Within CCSD(T)//ωB97X-D3(BJ), the gas-phase silylation MoOCl4 + SiHCl3 → MoO(SiCl3)Cl3 + HCl (remark: not checked against measurements) is found to have a reaction enthalpy at 298 K of 34.8 kJ/mol.
Within rev-vdW-DF2//PBE0-D3(BJ), the gas-phase reaction CF2CCHC(CF2)OH → CF2CCC(CF2)OH + H (remark: not checked against measurements) is found to have a reaction enthalpy at 298 K of 368.8 kJ/mol.
Within PBE0-D3(BJ)//ωB97X-D3(BJ), MoO2I2 + SiF2 → MoO2(SiF2I)I (insertion, gas phase) (remark: the same calculation in ωB97M-V missed its lab check on transition metals' reaction enthalpies; a species has a lower, rearranged form) is found to have a reaction enthalpy at 298 K of -99.6 kJ/mol.
Within CCSD(T)//PBE0-D3(BJ), the gas-phase reaction Nb(OEt)5 + NH3 → Nb(NH2)(OEt)4 + EtOH (remark: not checked against measurements) is found to have a reaction enthalpy at 298 K of 51.5 kJ/mol.
the gas-phase reaction MoCl5 + Si(OSiH3)3 → MoCl4 + SiCl(OSiH3)3 (second reactant: a molecular model of an E′ centre, which is a threefold Si with an unpaired electron; surface modeled: silica) was studied in r2SCAN-D4//ωB97X-D3(BJ) (remark: not checked against measurements), where its reaction enthalpy at 298 K equals -284.7 kJ/mol.
the gas-phase ligand exchange GeCl4 + Al(CH3)3 → GeCl3CH3 + Al(CH3)2Cl was studied in PW6B95-D3(BJ)//ωB97X-D3(BJ) (remark: not checked against measurements), where its reaction enthalpy at 298 K equals -122.5 kJ/mol.
Within CCSD(T)//PBE0-D3(BJ), the gas-phase reaction SiF3(OiPr) → SiF3(OH) + propene (remark: not checked against measurements) is found to have a reaction enthalpy at 298 K of 59.0 kJ/mol.
the gas-phase oxidative addition IrCp(CO) + H2O → IrHCp(OH)(CO) was studied in PW6B95-D3(BJ)//ωB97X-D3(BJ) (remark: the same calculation in ωB97M-V missed its lab check on transition metals' reaction enthalpies; strong spin-orbit coupling is left out), where its reaction enthalpy at 298 K equals -119.4 kJ/mol.
the gas-phase reaction TaF5 + H2 → TaHF4 + HF was studied in CCSD(T)//PBE0-D3(BJ) (remark: not checked against measurements), where its reaction enthalpy at 298 K equals 163.2 kJ/mol.
Within optB88-vdW//PBE0-D3(BJ), the gas-phase reaction Sc(acac)3 → Sc(CH3C(O)CHC(CH2)O)(acac) + Hacac (Hacac: acetylacetone (enol), acac: acetylacetonate) (remark: not checked against measurements) is found to have a reaction enthalpy at 298 K of 270.5 kJ/mol.
the gas-phase addition of HCl to MoO2Br2 to form MoO(OH)Br2Cl was studied in r2SCAN-D4//ωB97X-D3(BJ) (remark: not checked against measurements), where its reaction enthalpy at 298 K equals 0.2 kJ/mol.
the gas-phase reaction TiI4 → TiI3 + I was studied in r2SCAN+rVV10//PBE0-D3(BJ) (remark: not checked against measurements), where its reaction enthalpy at 298 K equals 261.4 kJ/mol.
the homogeneous gas reaction SiH2(CH3)2 + OH → SiH2(CH2)(CH3) + H2O (abstraction route) was studied in ωB97M-V//ωB97X-D3(BJ), where its reaction enthalpy at 298 K equals -65.2 kJ/mol, its Gibbs energy of reaction at 100 °C and 1 bar equals -74.8 kJ/mol, its Gibbs energy of reaction at 200 °C and 1 bar equals -77.2 kJ/mol, its Gibbs energy of reaction at 300 °C and 1 bar equals -79.6 kJ/mol and its Gibbs energy of reaction at 400 °C and 1 bar equals -81.9 kJ/mol.
the gas-phase reaction NiHBr → Ni + HBr was studied in PBE0-D3(BJ) (remark: not checked against measurements; a ground state's spin is unsure), where its reaction enthalpy at 298 K equals 188.6 kJ/mol and its reaction entropy at 298 K and 1 bar equals 95 J/(mol K).
the gas-phase reaction In(NEtMe)3 + H2O → In(NEtMe)2(OH) + HNEtMe was studied in PBE0-D3(BJ) (remark: not checked against measurements), where its reaction enthalpy at 298 K equals -23.1 kJ/mol and its reaction entropy at 298 K and 1 bar equals 40 J/(mol K).
Within ωB97M-V//ωB97X-D3(BJ), the gas-phase protolysis WH2Cp2 + HCl → WH2CpCl + CpH (remark: this method missed its lab check on transition metals' reaction enthalpies) is found to have a reaction enthalpy at 298 K of 120.3 kJ/mol, a Gibbs energy of reaction at 100 °C and 1 bar of 98.8 kJ/mol, a Gibbs energy of reaction at 200 °C and 1 bar of 93.2 kJ/mol, a Gibbs energy of reaction at 300 °C and 1 bar of 87.7 kJ/mol and a Gibbs energy of reaction at 400 °C and 1 bar of 82.3 kJ/mol.
the gas-phase protolysis Mo(CH2CHCH2)Cp(CO)2 + CH3OH → Mo(CH2CHCH2)(CH3O)(CO)2 + CpH was studied in r2SCAN-D4//ωB97X-D3(BJ) (remark: the same calculation in ωB97M-V missed its lab check on transition metals' reaction enthalpies), where its reaction enthalpy at 298 K equals 126.2 kJ/mol.
Within ωB97M-V//ωB97X-D3(BJ), the gas-phase ligand exchange IrF6 + Al(C2H5)3 → Ir(C2H5)F5 + Al(C2H5)2F (remark: not checked against measurements; strong spin-orbit coupling is left out) is found to have a reaction enthalpy at 298 K of -234.6 kJ/mol, a Gibbs energy of reaction at 100 °C and 1 bar of -249.2 kJ/mol, a Gibbs energy of reaction at 200 °C and 1 bar of -252.9 kJ/mol, a Gibbs energy of reaction at 300 °C and 1 bar of -256.6 kJ/mol and a Gibbs energy of reaction at 400 °C and 1 bar of -260.3 kJ/mol.
Within ωB97M-V//PBE0-D3(BJ) in PySCF, the gas-phase reaction CH3NC(CH3)NCO → CH3NCCH2 + NHCO (remark: not checked against measurements) is found to have a reaction enthalpy at 298 K of 118.5 kJ/mol.
the gas-phase reaction AlBr2Cl → AlBr2 + Cl was studied in CCSD(T)//PBE0-D3(BJ) (remark: not checked against measurements), where its reaction enthalpy at 298 K equals 473.5 kJ/mol.
the gas-phase reaction Ta(OEt)5 + HF → TaF(OEt)4 + EtOH was studied in r2SCAN-D4//PBE0-D3(BJ) (remark: not checked against measurements), where its reaction enthalpy at 298 K equals -46.6 kJ/mol.
Within RPBE//PBE0-D3(BJ), the gas-phase reaction MoO2Br2 → MoO2Br + Br (remark: not checked against measurements) is found to have a reaction enthalpy at 298 K of 337.4 kJ/mol.
the gas-phase reaction Ru(CH2CHCHCH2)(PhEt) → Ru(PhEt) + CH2CHCHCH2 (PhEt: ethylbenzene) was studied in ωB97M-V//PBE0-D3(BJ) (remark: not checked against measurements; unsure, as CCSD(T) disagrees), where its reaction enthalpy at 298 K equals 338.8 kJ/mol.
the gas-phase oxidative addition Ru(chd)(CO)2 + SiH2Cl2 → Ru(SiH2Cl)(chd)Cl(CO)2 (chd: 1,3-cyclohexadiene) was studied in PW6B95-D3(BJ)//ωB97X-D3(BJ) (remark: the same calculation in ωB97M-V missed its lab check on transition metals' reaction enthalpies), where its reaction enthalpy at 298 K equals -55.9 kJ/mol.
the exchange reaction WCl6(g) + Zn(C2H5)2(g) → W(C2H5)Cl5(g) + Zn(C2H5)Cl(g) was studied in PBE0-D3(BJ)//ωB97X-D3(BJ) (remark: not checked against measurements), where its reaction enthalpy at 298 K equals -63.9 kJ/mol.
Within RPBE//PBE0-D3(BJ), the gas-phase reaction SiCl2I2 → SiCl2I + I is found to have a reaction enthalpy at 298 K of 241.0 kJ/mol.
Within ωB97M-V//ωB97X-D3(BJ), the gas-phase oxidative addition WCp2 + Si2H6 → W(SiH3)2Cp2 (remark: this method missed its lab check on transition metals' reaction enthalpies; strong spin-orbit coupling is left out) is found to have a reaction enthalpy at 298 K of -224.9 kJ/mol, a Gibbs energy of reaction at 100 °C and 1 bar of -151.5 kJ/mol, a Gibbs energy of reaction at 200 °C and 1 bar of -132.0 kJ/mol, a Gibbs energy of reaction at 300 °C and 1 bar of -112.8 kJ/mol and a Gibbs energy of reaction at 400 °C and 1 bar of -93.6 kJ/mol.
the gas-phase reaction Al(CH3CH(CH2)CH3)2(iPr-amd) → Al(CH3CH(CH3)NC(CH3)NCHCH3)(CH3CH(CH2)CH3)2 + CH3 (iPr-amd: N,N'-diisopropylacetamidinate) was studied in RPBE//PBE0-D3(BJ) (remark: not checked against measurements), where its reaction enthalpy at 298 K equals 255.8 kJ/mol.
the gas-phase reaction SiMe2Cl2 + H2O → SiMe2Cl(OH) + HCl was studied in ωB97M(2)//PBE0-D3(BJ), where its reaction enthalpy at 298 K equals -5.0 kJ/mol.
Within ωB97M-V//PBE0-D3(BJ), the gas-phase reaction Sc(iPr)3 → ScH(iPr)2 + propene (remark: not checked against measurements) is found to have a reaction enthalpy at 298 K of 96.6 kJ/mol, a Gibbs energy of reaction at 298 K and 1 bar of 50 kJ/mol, a Gibbs energy of reaction at 500 K and 1 bar of 15 kJ/mol and a Gibbs energy of reaction at 700 K and 1 bar of -20 kJ/mol.
the gas-phase reaction MoO2F2 + H2 → MoO2HF + HF was studied in CCSD(T)//PBE0-D3(BJ) (remark: not checked against measurements), where its reaction enthalpy at 298 K equals 105.7 kJ/mol.
Within PBE0-D3(BJ), the gas-phase reaction Zr(MeCp)2Me(OMe) + HF → Zr(MeCp)2MeF + MeOH (remark: not checked against measurements) is found to have a reaction enthalpy at 298 K of -47.6 kJ/mol and a reaction entropy at 298 K and 1 bar of 26 J/(mol K).